## amorphous InGaZnO_x (In/Ga/Zn molar ratio 5/1/3), H atom (neighbours In at 1.77 Å (which has 4 O), In at 2.00 Å (5 O); nearest O at 2.24 and 2.40 Å) at interstitial H (charge -1; as H on metal; nearest metals In at 1.8 Å, In at 2.0 Å, Zn at 2.5 Å, Zn at 2.7 Å and In at 2.9 Å)
HSE06 on r²SCAN geometries results
remark: such values missed their lab check, which had only other elements; a learned potential made the glass; usually not the lowest form at this charge
²H C_Q: 0.057 MHz
ηQ: 0.34

## amorphous ternary oxide containing indium and zinc in a mole ratio of 1 to 2, H atom (of a hydroxyl; nearest O at 0.969 and 2.38 Å; its O has Zn at 1.97 Å (which has 4 O), Zn at 2.02 Å (4 O), Zn at 2.14 Å (4 O)) at interstitial H (charge -1; as a hydroxyl; nearest metals Zn at 2.5 Å, Zn at 2.6 Å, Zn at 2.7 Å, Zn at 2.8 Å and Zn at 2.9 Å)
HSE06 on r²SCAN geometries results
remark: such values missed their lab check, which had only other elements; a learned potential made the glass; it may ionize in a larger cell; metals trap two of the electrons, and in HSE06 such forms are almost never as stable as charge +1; includes a lasting rearrangement of the glass
²H C_Q: 0.291 MHz
ηQ: 0.04

## amorphous InGaZnO_x (In/Ga/Zn molar ratio 10/1/1), H atom (neighbours Ga at 1.63 Å (which has 3 O), Zn at 1.88 Å (4 O); nearest O at 2.70 and 2.73 Å) at an O vacancy holding one H (charge +1; as H on metal; the missing O was bonded to 2 Ga and 1 Zn; nearest metals Ga at 1.8 Å, Zn at 1.9 Å, Ga at 2.8 Å, Ga at 3.2 Å and In at 3.5 Å)
LAK on r²SCAN geometries results
remark: such values missed their lab check, which had only other elements; a learned potential made the glass
²H C_Q: 0.069 MHz
ηQ: 0.18

## amorphous InGaZnO_x (In/Ga/Zn molar ratio 1/2/1), H atom (neighbours Ga at 1.54 Å (which has 3 O), Zn at 2.20 Å (4 O); nearest O at 2.65 and 2.67 Å) at an O vacancy holding two H (charge 0; as two H on metals; the missing O was bonded to 2 Ga and 1 Zn; nearest metals Ga at 1.7 Å, Zn at 2.6 Å, Ga at 2.6 Å, Ga at 3.1 Å and Ga at 3.1 Å)
HSE06 on r²SCAN geometries results
remark: such values missed their lab check, which had only other elements; a learned potential made the glass; includes a lasting rearrangement of the glass
²H C_Q: 0.087 MHz
ηQ: 0.06

## amorphous InGaZnO_x (In/Ga/Zn molar ratio 2/1/3), H atom (neighbours Zn at 1.67 Å (which has 3 O), In at 1.91 Å (4 O); nearest O at 2.94 and 2.95 Å) at an O vacancy holding one H (charge +1; as H on metal; the missing O was bonded to 1 In and 2 Zn; nearest metals Zn at 1.8 Å, In at 2.0 Å, Zn at 2.6 Å, Zn at 3.4 Å and Zn at 3.4 Å)
r2SCAN results
remark: such values missed their lab check, which had only other elements; a learned potential made the glass
²H C_Q: 0.053 MHz
ηQ: 0.52

## amorphous InGaZnO_x (In/Ga/Zn molar ratio 1/4/1), H atom (neighbours Zn at 1.70 Å (which has 3 O), Ga at 1.80 Å (3 O); nearest O at 2.45 and 2.62 Å) at an O vacancy holding one H (charge -1; as H on metal; the missing O was bonded to 2 Ga and 1 Zn; nearest metals Ga at 1.3 Å, Ga at 1.7 Å, Zn at 2.1 Å, Ga at 3.0 Å and Ga at 3.5 Å)
HSE06 on r²SCAN geometries results
remark: such values missed their lab check, which had only other elements; a learned potential made the glass; metals trap two of the electrons, and in HSE06 such forms are almost never as stable as charge +1
²H C_Q: 0.050 MHz
ηQ: 0.57

## amorphous In-Zn oxide (In:Zn = 1:1), H atom (neighbours Zn at 1.65 Å (which has 3 O), In at 1.97 Å (5 O); nearest O at 2.69 and 2.82 Å) at an O vacancy holding one H (charge +1; as H on metal; the missing O was bonded to 3 In and 1 Zn; nearest metals Zn at 1.8 Å, In at 2.2 Å, In at 2.3 Å, In at 2.8 Å and In at 2.9 Å)
LAK on r²SCAN geometries results
remark: such values missed their lab check, which had only other elements; a learned potential made the glass
²H C_Q: 0.045 MHz
ηQ: 0.83

## amorphous InGaZnO_x (In/Ga/Zn molar ratio 2/3/1), H atom (of a hydroxyl; nearest O at 0.974 and 2.01 Å; its O has Zn at 1.97 Å (which has 4 O), In at 2.14 Å (5 O), In at 2.55 Å (6 O)) at interstitial H (charge +1; as a hydroxyl; nearest metals Zn at 2.3 Å, Ga at 2.6 Å, In at 2.6 Å, In at 2.7 Å and Ga at 2.9 Å)
r2SCAN results
remark: such values missed their lab check, which had only other elements; a learned potential made the glass
²H C_Q: 0.267 MHz
ηQ: 0.04